Computed values

ZrSi₂ (zirconium disilicide) (Cmcm), suspended 1.32 nm diameter [001]-oriented nanowire, longitudinal transport at 300 K, one 30-atom Zr₁₀Si₂₀ unit per period
functional: RPBE on rescaled r2SCAN geometries
remark: not checked against measurements
ballistic conductance at E − E_F = -0.2 eV: 4.77 G₀
ballistic conductance at E − E_F = -0.1 eV: 4.07 G₀
ballistic conductance at E − E_F = +0.1 eV: 5.68 G₀
ballistic conductance at E − E_F = +0.2 eV: 7.51 G₀

Nb₃Al (triniobium aluminide) (Pm-3n), suspended 0.77 nm diameter [111]-oriented nanowire, longitudinal transport at 300 K, one 24-atom Al₆Nb₁₈ unit per period
functional: PBEsol on rescaled r2SCAN geometries
remark: not checked against measurements; functionals differ widely on its moments; very sensitive to the Fermi level
ballistic conductance at E − E_F = -0.2 eV: 5.06 G₀
ballistic conductance at E − E_F = -0.1 eV: 6.05 G₀
ballistic conductance at E − E_F = +0.1 eV: 2.35 G₀
ballistic conductance at E − E_F = +0.2 eV: 1.64 G₀

HfN (hafnium(III) nitride) (Fm-3m), suspended 0.6 nm diameter [110]-oriented nanowire, longitudinal transport at 300 K, one 8-atom Hf₄N₄ unit per period
functional: RPBE on rescaled r2SCAN geometries
remark: not checked against measurements; very sensitive to the Fermi level
Sharvin conductance: 1.31 G₀
ballistic conductance normalised to cross-sectional area: 0.345 ×10¹⁵ S/m²
ballistic conductance per unit area normalised by its bulk value: 0.305
conductivity normalised by its bulk value at the same constant τ: 0.127
percentage of ballistic conductance carried by majority-spin electrons: 56 %

Al3Ir (P63/mmc), free-standing 1.35 nm diameter [2-1-10] nanowire, 40 atoms per repeat, as Al30Ir10, 300 K, current along the wire
functional: RPBE on rescaled r2SCAN geometries
remark: not checked against measurements
Sharvin conductance: 8.62 G₀
ballistic conductance normalised to cross-sectional area: 0.456 ×10¹⁵ S/m²
ballistic conductance per unit area normalised by its bulk value: 1.76
conductivity normalised by its bulk value at the same constant τ: 1.48

PdSi (palladium monosilicide) (Pnma), suspended 0.99 nm diameter [010]-oriented nanowire, longitudinal transport at 300 K, one 18-atom Pd₉Si₉ unit per period
functional: RPBE on rescaled r2SCAN geometries
remark: not checked against measurements
ballistic conductance at E − E_F = -0.2 eV: 6.09 G₀
ballistic conductance at E − E_F = -0.1 eV: 5.36 G₀
ballistic conductance at E − E_F = +0.1 eV: 3.63 G₀
ballistic conductance at E − E_F = +0.2 eV: 5.59 G₀

Al₃Ti (titanium trialuminide) (I4/mmm), suspended 1.58 nm diameter [100]-oriented nanowire, D022, Al₃₆Ti₁₂ per repeat unit (48 atoms), T = 300 K, conduction along the nanowire axis
functional: r2SCAN meta-GGA
remark: not checked against measurements; magnetic here, unlike the bulk, perhaps spuriously; functionals differ widely on its moments
Sharvin conductance: 8.27 G₀
ballistic conductance normalised to cross-sectional area: 0.326 ×10¹⁵ S/m²
ballistic conductance per unit area normalised by its bulk value: 0.592
conductivity normalised by its bulk value at the same constant τ: 0.281
percentage of ballistic conductance carried by majority-spin electrons: 50 %